1. orthorhombic ordered Sn0.125Ge0.125Si0.75 (Amm2): TASK computed direct band gap 0.937 eV
2. As2Se3 (P-3m1), +2.4% biaxial strain in the (0001) plane: B1WC computed direct band gap 1.038 eV; vs lab value: unstrained As2Se3 (phase not stated): smallest direct gap 2.2 eV (single crystal, optical absorption and photoconduction)
3. CsRbPdF4 (Pmmm): LC-ωPBE computed direct band gap 10.08 eV
4. monoclinic ordered Cs1.5Rb0.5CuP (Pm), -2.4% biaxial strain in the (100) plane: DFT (r2SCAN) computed direct band gap 1.182 eV
5. monoclinic ordered In0.5Ga0.5As0.25P0.5Sb0.25 (P2), -1% biaxial strain in the (100) plane: HISS computed direct band gap 1.037 eV, total energy per atom referenced to zero strain 1.806 meV per atom, average of the two in-plane principal stresses (tension taken as positive) -1.166 GPa
6. trigonal HfPd2O6 (P-31m): AK13 computed direct band gap 1.564 eV
7. Mg2AgInS4 (I-42m): DFT (PBEsol) computed direct band gap 1.620 eV
8. InSiTe3 (C2/m): r2SCAN+SOC computed direct band gap 0.873 eV
9. ScInN2 (R3m): optB88-vdW computed direct band gap 0.938 eV
10. AgNaCdSiS4 (I-4), on the lattice of AgCuCdSiS4: hybrid DFT (HSE06) computed direct band gap 3.004 eV
11. Hg3SSe2 (P3m1), on the lattice of Cd3SSe2: M06-2X computed direct band gap 2.469 eV
12. ZnSnF6 (R-3): hybrid DFT (HSE06) computed direct band gap 6.347 eV
13. Li2GaBS4 (I-4), on the lattice of Li2ScBS4: BLYP computed direct band gap 3.308 eV
14. orthorhombic CaO2 (Cmcm): DFT (r2SCAN) computed direct band gap 3.453 eV
15. tetragonal ordered In0.8Ga0.2P (I-4), -1.5% uniaxial strain along [100]: hybrid DFT (HSE06) computed direct band gap 1.547 eV, total energy per atom referenced to zero strain 1.351 meV per atom, σ_uniaxial (tensile > 0) -1.159 GPa; vs lab value: unstrained In0.8Ga0.2P (alloy, F-43m): band gap 1.54 eV (single crystal, 300 K, direct, absorption)
16. tetragonal Na2MgH4 (I4/mmm): WC computed direct band gap 3.882 eV
17. monoclinic Ga3TeSe2 (Cm), +1% biaxial strain in the (001) plane: rVV10 computed direct band gap 0.178 eV
18. cubic YAlF6 (Fm-3m): DFT (PBEsol) computed direct band gap 7.435 eV
19. cubic MgTlF3 (Pm-3m), at 2 GPa: hybrid DFT (HSE06) computed direct band gap 5.356 eV
20. rhombohedral TlPF6 (R-3m), -0.8% biaxial strain in the (0001) plane: DD-r2SCANH computed direct band gap 9.768 eV
21. CdPb2S3 (Immm): DD-RSH-CAM computed direct band gap 1.752 eV
22. pyrite-type GeO2: hybrid DFT (HSE06) computed direct band gap 3.194 eV; vs lab value: GeO2 (rutile, P42/mnm): band gap 4.68 eV
23. monoclinic Bi2GaO4F (C2/m): DFT (PBEsol) computed direct band gap 2.223 eV
24. monoclinic ordered Sn0.5Ge0.5S (Pm): mBEEF computed direct band gap 0.994 eV
25. 4H-SiC, at 5 GPa: GW (G0W0@HSE06) computed direct band gap 4.715 eV; vs lab value: SiC (cubic, F-43m) at ambient pressure: smallest direct gap 6.0 eV (300 K)
26. monoclinic BeCd3Te3S (Cm): B3LYP computed direct band gap 2.139 eV
27. orthorhombic CuGe2P3 (Imm2), on the lattice of CuSi2P3: hybrid DFT (HSE06) (remark: doubtful) computed direct band gap 0.558 eV; vs lab value: unstrained CuGe2P3 (E1, F-43m): optical gap 0.9 eV (powder, 300 K, diffuse reflection)
28. triclinic GaAsSSe3 (P1): PBE0 computed direct band gap 3.138 eV
29. orthorhombic CsLi2P (Pmmn): hybrid DFT (HSE06) computed direct band gap 1.760 eV
30. orthorhombic KGaS3 (Cmc21): hybrid DFT (HSE06) computed direct band gap 1.745 eV
31. orthorhombic In6PSb5 (C222), at 2 GPa: r2SCANh computed direct band gap 0.742 eV
32. SnPtS3Se (Cm), +1% uniaxial strain along [001]: DD-PBE0 computed direct band gap 1.692 eV